With PBEsol, we obtain for Ba4PtPd in C2/m a density of states within about 0.2 eV of the Fermi energy of 0.453 states/eV per atom. With LDA, we obtain for Pd3GeSe5 in R3, rhombohedral a density of states within about 0.2 eV of the Fermi energy of 0.384 states/eV per atom. Calculations on PdCuIn2Bi4 in P3m1, trigonal with r²SCAN yield a density of states within about 0.2 eV of the Fermi energy of 0.567 states/eV per atom. With GAM, we obtain for AgAl6Sn in P4/mmm (on the lattice of AgGa6Sn) (remark: doubtful) a density of states within about 0.2 eV of the Fermi energy of 0.411 states/eV per atom. With r²SCAN+rVV10, we obtain for Ta4NbFe in C2/m, monoclinic a density of states within about 0.2 eV of the Fermi energy of 0.848 states/eV per atom, a spin polarisation of the electronic states near the Fermi level of -5.16 % and a maximum local spin moment of 1.631 μB. With N12-SX, we obtain for NiSi in Pmmn, orthorhombic (+2.25% shear strain between [001] and [010]) a density of states within about 0.2 eV of the Fermi energy of 0.183 states/eV per atom and an average electron speed at the Fermi level of 8.009 10⁵ m/s. With rVV10, we obtain for PtSn4 in Ccce, orthorhombic (+0.5% uniaxial strain along [100]) a density of states within about 0.2 eV of the Fermi energy of 0.324 states/eV per atom. Calculations on VMnFe4 in F-43m (on the lattice of VMoFe4) with BEEF-vdW (remark: doubtful) yield a density of states within about 0.2 eV of the Fermi energy of 0.859 states/eV per atom, a spin polarisation of the electronic states near the Fermi level of -16.73 % and a maximum local spin moment of 3.440 μB. With MS-B86bl, we obtain for TiMo2S2Se4 in P3m1, trigonal (-2% uniaxial strain along [1-100]) a density of states within about 0.2 eV of the Fermi energy of 0.217 states/eV per atom. With PBEsol, we obtain for Hf8Cr in I4/mmm, tetragonal a density of states within about 0.2 eV of the Fermi energy of 1.504 states/eV per atom. With HSE06, we obtain for TiPt2CoGe2 in P-6m2, hexagonal (at 6 GPa) a density of states within about 0.2 eV of the Fermi energy of 0.352 states/eV per atom, a spin polarisation of the electronic states near the Fermi level of 7.22 % and a maximum local spin moment of 1.900 μB. With r²SCAN+D3(BJ), we obtain for 1T'-TaTe2 (at 3 GPa) a density of states within about 0.2 eV of the Fermi energy of 0.339 states/eV per atom.